DFT results

Crystal & Case & Method & Remark & Result \\
\hline
H-transfer step from adsorbed Ir(C$_{2}$H$_{5}$)(CO)$_{3}$ to the Ir(111) surface, Ir(C$_{2}$H$_{5}$)(CO)$_{3}$* → Ir(C$_{2}$H$_{4}$)(CO)$_{3}$* + H* & - & RPBE//rev-vdW-DF2 & this method puts whole depositions too far uphill; a ligand is bound by another atom than usual & reaction energy with each species adsorbed separately -0.23 eV \\
H transfer from adsorbed CHNH to the Mo/Si-terminated tetragonal MoSi$_{2}$(110) surface to give HCN* and H* & - & RPBE//rev-vdW-DF2 & not checked against measurements & reaction energy with each species adsorbed separately 0.34 eV \\
NH$_{2}$/OH/NH-terminated a-Si$_{2}$N$_{2}$O (1.7, 3.4 and 3.4 groups/nm², respectively) & etch step (*NH)(*O)SiF2 + H2O(g) → (*NH)SiF2(OH) + *OH (H2O breaking the Si-O back bond; once the site has reacted with 1 HF), at the Si that starts bonded to F at 1.58, F at 1.60, O at 1.62 and N at 1.68 Å, whose 1.62 Å bond breaks, 1.18 nm² cell & RPBE//r²SCAN+rVV10 & not checked against measurements; its edge-sharing tetrahedra may be unusually reactive; one patch of a glass that a learned potential made; one site of one small amorphous model; the surface is metastable, as it has a lower form & E$_{rxn}$ (product minus isolated reactants) 0.49 eV \\
reaction Ni(tmeda)Cl2* + H* → Ni(tmeda)Cl* + HCl* on Ni/Si-terminated NiSi(111) & tmeda: tetramethylethylenediamine & r²SCAN+rVV10//rev-vdW-DF2 & this method puts whole depositions too far uphill & reaction energy with each species adsorbed separately 0.16 eV \\